DFT results

formula	space group	system	functional	remark	result
tetragonal Au₅YMg₄	No. 123	-	AM05	-	electronic density of states near the Fermi level (within about 0.4 eV) 0.389 states/eV per atom
MoPt2-type Pt₂W	-	Be_Pt defect, 1 out of 18	PBEsol	-	substitution energy 1.05 eV
tetragonal Ga₄InSb₅	No. 82	(100) surface plane, 19.6 Å thick	LDA	-	valence band maximum below the vacuum level 4.72 eV
monoclinic RhCo₃Mg₂Ca₄	No. 5	-	MACE-MPA-0 (machine-learned potential)	-	formation energy per atom -0.02 eV/atom
trigonal Sn₂In₇	No. 162	Si_Sn defect, 1 out of 6	r²SCAN	doubtful	substitution energy 0.93 eV
orthorhombic NiMo₃B₃	No. 63	Ta_Mo defect (15-fold site), 1 out of 18	r2SCAN+rVV10	-	substitution energy -0.77 eV
tetragonal AlMg₂NaS₄	No. 121	(100) surface plane, 15.0 Å thick	HSE06	-	theoretical lowest direct band-gap energy E_dir 3.156 eV
rhombohedral Bi₂ZnK₂Cs₂	No. 166	-	r²SCAN	-	polycrystalline shear modulus in the Voigt-Reuss-Hill approximation 5.72 GPa; Hill Young's modulus E_H 14.58 GPa; elastic tensor component C11 19.35 GPa; elastic tensor component C12 7.40 GPa; elastic tensor component C13 3.40 GPa; elastic tensor component C33 30.08 GPa
cubic Be₇MgC₄	No. 215	-	DD-PBE0	-	theoretical band gap 1.80 eV
hexagonal InZnLa	No. 186	Sn_In defect, 1 out of 8	MACE-MPA-0 (machine-learned potential)	-	substitution energy -0.46 eV
YAsTe	P4/nmm	neutral As-on-Te antisite, 48-atom cell, from the pure elements	r²SCAN	doubtful: the cells may differ in a second way, such as a distortion that only some of them made, so their differences needn't come from the stated change	E_f 0.81 eV
SiGe	Pmm2	-	r²SCAN	-	a-axis lattice constant 3.926 angstrom; unit cell dimension b 15.70 angstrom; c-axis length 5.545 angstrom
tetragonal PdRhY₂	No. 123	neutral Vac_Pd defect, vs. pure elements, 32 atoms/cell	PBEsol	-	E_f 1.86 eV
tetragonal Ru₄TiGe₃	No. 139	(100) surface plane, 4.2 Å thick	PBEsol	-	surface formation energy 1.91 J/m²
orthorhombic Ga₂InFe₁₃	No. 38	-	PET-OMat-S (machine-learned potential)	-	formation energy per atom 0.02 eV/atom
tetragonal In₈Ag	No. 139	(101) surface plane, 8.2 Å thick	PBEsol	doubtful	electronic density of states near the Fermi level (within about 0.2 eV) 0.342 states/eV per atom
rhombohedral W₃V₃Ge₂	No. 155	(10-10) surface plane, 5.9 Å thick	r²SCAN	-	surface formation energy 2.76 J/m²
monoclinic sodium metathioantimonite	No. 12	-	PBEsol	doubtful	harmonic mean of the directional hole effective masses 0.727 m0
monoclinic Ag₂LiFrS₂	No. 12	-	PBE0	-	strong-absorption onset (α = 10 μm⁻¹) 4.363 eV; reflectance (589 nm) 10.41 %; refractive index at 589 nm 1.953; extinction coefficient κ (λ = 589 nm) 0.000; refractive index at 193 nm 2.023; extinction coefficient κ (λ = 193 nm) 1.599
tetragonal trisodium antimonate	No. 91	-	HSE06	-	electron band mass 0.39 m0
Nb3WMo4	P4/mmm	V substituting for W, 1 in 4	TM	-	electronic density of states near the Fermi level (within about 0.4 eV) 0.621 states/eV per atom
tetragonal Au₃V₂	No. 129	-	r²SCAN	doubtful	compression modulus 146 GPa
PtS	P42/mmc	Ta substituting for Pt, 1 in 16	HSE06	doubtful: the moment doesn't fit the electron count, so bands are partly filled on this k-mesh	net spin magnetic moment per cell 2 Bohr magnetons; maximum spin magnetic moment on a single atom 0.933 Bohr magnetons
rhombohedral NiPdCo₃	No. 160	(11-20) surface plane, 8.9 Å thick	HSE06	-	theoretical band gap 0.00 eV